HSE06+D3(BJ) gives Nb3 O10 V1 in Pm (remark: doubtful: it includes the strain energy of another functional's geometry) an energy of mixing from V2O5 and Nb2O5 in the P21/m structure of 31.16 meV/atom.